an intermediate of the gas-phase ligand exchange MoBr4 + Al(CH3)3 → Mo(CH3)Br3 + Al(CH3)2Br, triplet, with both the old and the new bonds; PW6B95-D3(BJ)//ωB97X-D3(BJ) (ωB97X-V for some structures) (remark: not checked against measurements); enthalpy at 298 K with respect to the infinitely separated reactants: -80.8 kJ/mol
gas-phase addition of CH₃OH to Mo((CH₃)₃CN)2(N(CH₃)₂)2 giving Mo((CH₃)₃CNH)((CH₃)₃CN)(N(CH₃)₂)2(CH₃O); PW6B95-D3(BJ)//ωB97X-D3(BJ) (remark: not checked against measurements); 298 K activation enthalpy for the singlet channel measured from the separated-reactant asymptote: 43.2 kJ/mol
Cl at the coincidence boundary between Cu (111) and W (110), areal solute density 1/1.11 nm⁻², commensurate 10:8 surface cells, θ = 5.3°, ε(W) = -0.3%, -2.3%; RPBE (remark: not checked against measurements; an idealized interface, with no sites tried inside the W); solute binding energy at the most stable site relative to a substitutional site in bulk Cu, negative if bound: -0.28 eV
wz-GaN:Be,Zr with 4.17% Be and 4.17% Zr as percentages of all cation sites, σ = 0, Ga₄₄Be₂Zr₂N₄₈ SQS (one configuration), homogeneous P reversal, wurtzite → h-BN-like → inverted wurtzite; HSE06 on r2SCAN+rVV10 geometries; calculated Eg (at the transition state): 2.70 eV
GaSb, V_Sb center, M_tot = 1 μ_B at q = 0, M_tot = 0 μ_B at q = -1; DFT (r2SCAN) (remark: one charge is never the lowest (negative U); the same atoms are lower as another defect; this method missed its lab check); acceptor ionization energy (0/-): 0.17 eV; (0/-) charge transition level below the CBM: 0.25 eV
A-La₂O₃, nearest-neighbor N_O–Zr_La pair, charge +3, spin 1/2, on the O site with 4 La at a mean 2.39 Å, about C1 symmetry, nucleus: O with 1 N at 1.36 Å and 5 La at 2.61 to 2.94 Å, 1.36 Å from the atom with the most spin; PBEsol on HSE06 geometries; Fermi contact hyperfine coupling a_iso of ¹⁷O: -10.2 MHz; ¹⁷O anisotropic HFCC A_aniso (A∥ = A_iso + 2A_aniso): -38.5 MHz; ¹⁷O NQCC: -9.43 MHz; Voronoi spin population of the atom: 0.237 electrons
4H-SiC(112̄0) slab with the remaining surface sites capped by H atoms, reaction SiH2Cl* + H* → SiH2* + HCl(g) (elimination from an adsorbed fragment; the group's Cl leaves with the other site's H) at two bonded surface atoms (Si-SiH2Cl and C-H), in-plane supercell area of 1.07 nm²; HSE06-D3(BJ)//r2SCAN+rVV10 (remark: its k-points omit Γ, so the gap may be too wide; the reference surface relaxed to a lower form); calculated energy gap of the unreacted thin slab including surface states: 4.52 eV; E_HOMO − E_vac of the slab before the reaction step: -6.35 eV; lowest unoccupied orbital energy of the unreacted slab on the vacuum scale: -1.83 eV; calculated band gap Eg of the thin slab with surface states at the transition-state geometry: 4.09 eV; calculated thin-slab Eg including surface states after reaction and desorption of any gaseous byproduct: 3.99 eV; top of the slab's occupied states referenced to vacuum after the step once any gaseous product has left: -5.66 eV
amorphous In-Ga-Zn oxide (In:Ga:Zn = 1:3:6), O atom (neighbours Ga at 1.87 Å (which has 4 O), Ga at 1.88 Å (4 O), Zn at 2.00 Å (4 O); 3.69 Å from the defect) at interstitial H (charge -1; as H on metal; nearest metals Zn at 1.7 Å, Ga at 1.9 Å, Ga at 2.8 Å, In at 2.8 Å and Zn at 2.9 Å); HSE06 on r2SCAN geometries (remark: such values missed their lab check; a learned potential made the glass; usually not the lowest form at this charge); nuclear quadrupole coupling constant C_Q of ¹⁷O: 5.15 MHz; asymmetry ηQ of the quadrupole coupling tensor: 0.50
bare A face of InP(111) reconstructed with 2×2 periodicity, reaction AsH2C(CH3)3(g) → AsHC(CH3)3* + H* (dissociative adsorption; AsHC(CH3)3 goes to the In atom and H to the P atom) at two bonded surface atoms (bare In and bare P), A = 1.80 nm² per surface cell; ωB97M-V//r2SCAN+rVV10 (remark: not checked against measurements); energy of adsorption before reaction, with negative values for bound states: -0.74 eV; energy change on going from the separated reactants to the product: -0.99 eV
bare Rh(111) surface, ordered monolayer of the phosphonic acid C12H27O3P (R-PO(OH)2 → RPO3* + H2, R = dodecyl); BEEF-vdW on rev-vdW-DF2 geometries (remark: not checked against measurements; a small difference, which magnifies errors); incremental reaction energy per added molecule (3.22 → 4.02 nm⁻², negative if exothermic): -1.5 eV; incremental reaction energy per added molecule (4.02 → 4.60 nm⁻², negative if exothermic): 1.0 eV
gaseous fluorine (F2), F atom (bonded to F; one of 2 alike), one molecule in free space; CCSD(T) with a fixed core hole on r2SCAN+rVV10 geometries; F 1s XPS chemical shift referenced to the F atom bonded to H in the free HF molecule: 2.47 eV
glassy Ga₂O₃, Ga atom (bonded to 5 O; 3.79 Å from the defect) at interstitial H (charge +1; as a hydroxyl; nearest metals Ga at 2.3 Å, Ga at 2.4 Å, Ga at 2.7 Å, Ga at 2.7 Å and Ga at 3.0 Å); DFT (r2SCAN) (remark: not checked against measurements; a learned potential made the glass; without the cell's charged background, about 0.2 eV higher per unit of positive charge; with the core hole its sign may differ); Ga 1s BE shift (initial state only) vs. mean Ga BE of the defect-free film: 0.20 eV; initial-state ΔBE(Ga 1s) vs. the same atom without the defect: 0.05 eV